Simulation summary

H$_{3}$CO-Si(O)(O)-O-Si-SH dimer model with +1% imposed strain by VASP (PBE, initial state) → O 1s shift -0.32 eV, Si 2p shift of the left atom 1.66 eV, Si 2p shift of the right atom 0.77 eV
Li3GaO3 (P-31m) by r2SCAN meta-GGA → net moment 0.0 μB per atom
PbSr$_{3}$ (Pm$\bar{3}$m) by DFT (PBE) → energy of formation -0.3 eV per atom
Cd$_{3}$Ni$_{2}$Tb$_{3}$ (Amm2) by r2SCAN meta-GGA → volume 22 Å³ per atom
AuBiCa (P4/nmm) by r2SCAN+rVV10 → density 9.28 g/cm³, cohesive energy 3.52 eV/atom, states at Fermi level 0.182 per eV per atom
CH$_{2}$-bridged silicon dimer with HO (left) and Cl (right) terminations at +1.5% strain by Quantum ESPRESSO (PBE, equivalent core) → Si 2p shift of the left atom 0.82 eV, Si 2p shift of the right atom 0.87 eV
ClNaO$_{4}$Te$_{2}$ (P4/mmm) by HSE06 hybrid DFT → calculated band gap 1.4 eV
Si: silicon with 3 Si added, in charge state +2, structure 7e4287 by r2SCAN meta-GGA → energy from the start -0.59 eV
AsDyS$_{2}$Th (Pnma), (1 0 1) slab by r2SCAN meta-GGA → surface energy 0.6 J/m²
ordered W$_{0.25}$Mo$_{1.75}$N$_{3}$ (Cm), compare: mixture by DFT-LDA → volume in LDA 9.66 Å³ per atom, formation energy in LDA -0.817 eV per atom
Li$_{2}$NiO$_{2}$ (P$\bar{3}$m1) by r2SCAN meta-GGA → largest atomic moment 1.63 μB, magnetisation 0.00 T, lead of parallel spins over the best other order -1 meV per magnetic atom
ordered AuI$_{0.5}$Br$_{0.5}$ (Cmme) by r2SCAN+rVV10 → density 8.43 g/cm³, cohesive energy 2.71 eV/atom
ScTe$_{6}$Zr$_{2}$ (P$\bar{3}$1m), (0001) slab by DFT (PBE) → surface energy 0.0 J/m²
AlIr$_{2}$Mg$_{2}$ (I4/mmm), (0 0 1) slab by learned potential, on a structure that it relaxed and DFT didn't → adsorption energy of H by a learned potential, on a structure that it relaxed and DFT didn't -0.22 eV, adsorption energy of CH3 by a learned potential, on a structure that it relaxed and DFT didn't 0.99 eV, adsorption energy of H less that of CH3 by a learned potential, on a structure that it relaxed and DFT didn't -1.21 eV
alpha2-AlTi$_{3}$, He in an interstitial position by r2SCAN meta-GGA → binding energy of one added He atom -3.24 eV, volume that one added He atom takes up 4.5 Å³, change of the cell's net moment with one He atom added 0.00 μB
SnS doped to 10^19.5 cm⁻³ with potassium and grown at 650 °C with the anion chemical potential a fraction 1 of the way from the anion-poor to the anion-rich limit by VASP (PBEsol with hybrid band edges) → log10 of the holes per cm³ 19.83, acceptor level 0.00140 eV, log10 of the compensating charge per cm³ 14.72, supersaturation -0.123 eV